Q: What does DD-r²SCAN give for a silicon–oxygen divacancy (V$_{Si}$–V$_{O}$) in α-quartz silicon dioxide (No. 154) (net spin 0 μB at charge +2 and 1 μB at charge +1, in a metastable form at charge +2) (remark: a lower electronic state was found; it has rearranged away from the named sites; one charge is never the lowest (negative U); an unsure charge correction)?
A: The trap level E$_{t}$ − E$_{v}$ (+2/+1) is 2.76 eV and the trap depth E$_{c}$ − E$_{t}$ (+2/+1) is 7.82 eV.

Task: estimate the rev-vdW-DF2 result for C_Cl in free-standing monolayer β-ZrNCl (remark: such values missed their lab check).
Answer: acceptor ionization energy (0/-1) 1.99 eV, trap depth E$_{c}$ − E$_{t}$ (0/-1) -0.08 eV, ε(0/-1) vs. vacuum -4.89 eV, trap level E$_{t}$ − E$_{v}$ (-1/-2) 3.03 eV, trap depth E$_{c}$ − E$_{t}$ (-1/-2) -1.12 eV and ε(-1/-2) vs. vacuum -3.84 eV

Q: What does DFT-HSE06 give for nitrogen adatom on a single layer of InSe in vacuum, with no substrate (remark: the same atoms are lower as another defect; such values missed their lab check)?
A: The trap level E$_{t}$ − E$_{v}$ (+1/0) is 0.42 eV, the donor ionization energy (+1/0) is 1.85 eV, the ε(+1/0) vs. vacuum is -6.02 eV, the acceptor ionization energy (0/-1) is 2.11 eV, the trap depth E$_{c}$ − E$_{t}$ (0/-1) is 0.16 eV and the ε(0/-1) vs. vacuum is -4.33 eV.

Q: What does r²SCAN with HSE06 band edges give for interstitial Mo (Mo$_{i}$) in tetragonal perovskite barium titanium oxide (remark: the perfect host is probably unstable at 0 K; a lower state may be missing; less sure for a partly filled d or f shell; the host's gap is unsure)?
A: The trap level E$_{t}$ − E$_{v}$ (+5/+4) is 1.87 eV, the trap depth E$_{c}$ − E$_{t}$ (+5/+4) is 1.43 eV, the trap level E$_{t}$ − E$_{v}$ (+2/+1) is 2.80 eV and the trap depth E$_{c}$ − E$_{t}$ (+2/+1) is 0.50 eV.

Task: estimate the DFT-HSE06 result for the Ge monovacancy in free-standing puckered GeS monolayer (remark: one charge is never the lowest in HSE06 (negative U); such values missed their lab check).
Answer: acceptor ionization energy (0/-1) 1.75 eV, trap depth E$_{c}$ − E$_{t}$ (0/-1) 0.71 eV, ε(0/-1) vs. vacuum -3.85 eV, trap level E$_{t}$ − E$_{v}$ (-1/-2) 1.58 eV, trap depth E$_{c}$ − E$_{t}$ (-1/-2) 0.88 eV and ε(-1/-2) vs. vacuum -4.01 eV

Q: What does DFT-HSE06 give for interstitial Ag (Ag$_{i}$) in tetragonal zirconium oxide (remark: a lower state may be missing; less sure for a partly filled d or f shell; the host's gap may be too narrow; this method missed its lab check)?
A: The trap level E$_{t}$ − E$_{v}$ (+4/+3) is 0.81 eV, the trap depth E$_{c}$ − E$_{t}$ (+4/+3) is 4.92 eV, the trap level E$_{t}$ − E$_{v}$ (+3/+1) is 1.41 eV, the trap depth E$_{c}$ − E$_{t}$ (+3/+1) is 4.32 eV, the trap level E$_{t}$ − E$_{v}$ (+1/-1) is 5.10 eV and the trap depth E$_{c}$ − E$_{t}$ (+1/-1) is 0.64 eV.

Task: estimate the HISS result for interstitial W (W$_{i}$) in diamond cubic elemental silicon (No. 227) (net spin 1 μB at charge +1 and 0 μB at charge 0) (remark: this method missed its lab check).
Answer: trap level E$_{t}$ − E$_{v}$ (+1/0) 0.58 eV and donor ionization energy (+1/0) 0.84 eV
When Si (Fd-3m) is measured, the defect level above the valence band is 0.4 eV (for W, donor, interstitial W, DLTS) and the defect level above the valence band is 0.4 eV (for W, donor, probably interstitial).

Task: estimate the DD-r²SCAN result for interstitial Fe (Fe$_{i}$) in beta-trisilicon tetranitride (net spin 3 μB at charge -1 and 2 μB at charge -2, in a metastable form at charge -2).
Answer: trap level E$_{t}$ − E$_{v}$ (-1/-2) 5.87 eV and trap depth E$_{c}$ − E$_{t}$ (-1/-2) 1.08 eV

Q: What does r²SCAN+rVV10 on r²SCAN geometries give for an interstitial Ru atom in hydrogenated amorphous silicon containing 10 at.% hydrogen (mean over cells' lowest sites) (remark: not checked against measurements; a learned potential made the glass; an electronic state is unsure; charge or spin leaves the guest in some cells)?
A: The trap level E$_{t}$ − E$_{v}$ (+1/0) is 0.05 eV.

Task: estimate the DFT-HSE06 result for Pt_ad on free-standing ML β-As (remark: depends on the cell's size; such values missed their lab check).
Answer: trap level E$_{t}$ − E$_{v}$ (-1/-2) 2.60 eV, trap depth E$_{c}$ − E$_{t}$ (-1/-2) -0.33 eV and ε(-1/-2) vs. vacuum -3.26 eV

Q: What does DD-r²SCAN give for F on O's site next to N on O's site in bixbyite In2O3 (Ia-3) (in its lowest form at each charge) (remark: the pair may not be bound; its two charges lie on unlike sites or axes; not checked against measurements)?
A: The trap level E$_{t}$ − E$_{v}$ (+2/+1) is 1.51 eV, the rate of change with pressure of E$_{T}$ − E$_{V}$ for the (+2/+1) level is -3 meV/GPa and the rate of change with pressure of E$_{C}$ − E$_{T}$ for the (+2/+1) level is 38 meV/GPa.

Q: What does HISS give for the complex formed by a Ga vacancy and a Mn-on-Ga substitution (V$_{Ga}$–Mn$_{Ga}$) in wurtzite gallium(III) nitride (No. 186) (net spin 1 μB at charge +2 and 2 μB at charge +1) (remark: the spin is unsure; may be a broken-symmetry spin state; this method missed its lab check)?
A: The trap level E$_{t}$ − E$_{v}$ (+2/+1) is 1.04 eV and the trap depth E$_{c}$ − E$_{t}$ (+2/+1) is 3.02 eV.

Q: What does DD-r²SCAN give for P on Si's site in HfSiO4 (I41/amd) (net spin 1 μB at charge -2 and 0 μB at charge -3) (remark: one charge is never the lowest (negative U); it has rearranged away from the named sites)?
A: The trap level E$_{t}$ − E$_{v}$ (-2/-3) is 6.69 eV and the trap depth E$_{c}$ − E$_{t}$ (-2/-3) is 1.89 eV.

Q: What does DFT-HSE06 give for B on N's site in Ta3N5 (Cmcm) (on the 4c site with 4 Ta neighbours at a mean 2.14 Å) (remark: a charge may not be stable)?
A: The trap level E$_{t}$ − E$_{v}$ (0/-2) is 2.24 eV and the trap depth E$_{c}$ − E$_{t}$ (0/-2) is 0.03 eV.

Task: estimate the DFT-HSE06 result for interstitial As (As$_{i}$) in tetraboron carbide (No. 8) (remark: a lower state may be missing; the host's gap may be too narrow; the guest may have taken a host atom's site; this method missed its lab check).
Answer: trap level E$_{t}$ − E$_{v}$ (+1/-1) 1.80 eV and trap depth E$_{c}$ − E$_{t}$ (+1/-1) 2.00 eV

Q: What does G₀W₀@r²SCAN + r²SCAN relaxation energies give for a La-on-C substitution (La$_{C}$) in 4H-carborundum (on the 2b site with 4 Si neighbours at a mean 1.88 Å) (remark: less sure for a partly filled d or f shell; an unsure finite-size correction; the host's gap may be too narrow; not converged with the cell's size; not checked against measurements)?
A: The trap level E$_{t}$ − E$_{v}$ (+4/+3) is 0.43 eV and the trap level E$_{t}$ − E$_{v}$ (+3/+2) is 1.06 eV.

Q: What does r²SCAN+rVV10 with HSE06 band edges + a hydrogenic model with r²SCAN's band mass give for interstitial K (K$_{i}$) in 2H-tungsten(IV) selenide (remark: a lower state may be missing)?
A: The trap level E$_{t}$ − E$_{v}$ (+1/0) is 1.45 eV and the donor ionization energy (+1/0) is 0.06 eV.

Task: estimate the DFT-HSE06 result for interstitial W (W$_{i}$) in trigonal yttrium oxide fluoride (remark: a lower state may be missing; spin-orbit coupling matters here, and is left out; less sure for a partly filled d or f shell; the host's gap may be too narrow; this method missed its lab check).
Answer: trap level E$_{t}$ − E$_{v}$ (+1/0) 5.55 eV and donor ionization energy (+1/0) 1.08 eV

Q: What does DFT-HSE06 give for interstitial O next to interstitial O in hexagonal La2O3 (P-3m1) (in its lowest form at each charge) (remark: the pair may not be bound; not checked against measurements)?
A: The trap level E$_{t}$ − E$_{v}$ (0/-2) is 1.91 eV, the rate of change with pressure of E$_{T}$ − E$_{V}$ for the (0/-2) level is 9 meV/GPa and the rate of change with pressure of E$_{C}$ − E$_{T}$ for the (0/-2) level is -4 meV/GPa.

Task: estimate the HSE06 + a hydrogenic model with r²SCAN's band mass result for interstitial Cl (Cl$_{i}$) in zinc-blende indium(III) antimonide (remark: an unsure finite-size correction; a lower state may be missing; spin-orbit coupling matters here, and is left out; this method missed its lab check).
Answer: trap level E$_{t}$ − E$_{v}$ (+1/0) 0.36 eV and donor ionization energy (+1/0) 0.00 eV

Task: estimate the DD-r²SCAN result for the complex formed by interstitial H and an O-on-As substitution (H$_{i}$–O$_{As}$) in zinc-blende gallium(III) arsenide (No. 216) (in its lowest form at each charge).
Answer: trap level E$_{t}$ − E$_{v}$ (+2/0) 0.28 eV, rate of change with pressure of E$_{T}$ − E$_{V}$ for the (+2/0) level -69 meV/GPa and rate of change with pressure of E$_{C}$ − E$_{T}$ for the (+2/0) level 183 meV/GPa

Q: What does HSE06 on r²SCAN geometries give for a single Al interstitial in silicon-rich amorphous SiN:H with 13% H content (mean over cells' lowest sites) (remark: not checked against measurements; the glass is a bond-switching model; a charge between them is left out, as it didn't stay on the guest)?
A: The trap level E$_{t}$ − E$_{v}$ (+3/+1) is 0.09 eV.

Task: estimate the DFT-HSE06 result for a-InGaZnO (In:Ga:Zn = 2:1:2) with one O atom replaced by N (mean over sites) (remark: a learned potential made the glass; not checked against measurements, and a related check on crystals missed).
Answer: trap level E$_{t}$ − E$_{v}$ (+1/-1) 1.67 eV

Task: estimate the DFT-HSE06 result for a Ge-on-Te substitution (Ge$_{Te}$) in zinc telluride (No. 216) (remark: spin-orbit coupling matters here, and is left out).
Answer: trap level E$_{t}$ − E$_{v}$ (+1/0) 0.32 eV, donor ionization energy (+1/0) 2.00 eV, acceptor ionization energy (0/-1) 0.60 eV, trap depth E$_{c}$ − E$_{t}$ (0/-1) 1.72 eV, trap level E$_{t}$ − E$_{v}$ (-1/-2) 1.21 eV and trap depth E$_{c}$ − E$_{t}$ (-1/-2) 1.11 eV